Calculated properties

formula, space group, system, method, mean separation of the defect's carbon atom from 2 neighbouring nitrogen atoms [angstrom]
h-BN, P63/mmc, "Be on B's site next to C on B's site, at the measured lattice, charge -1, Cs symmetry", RPBE, 1.383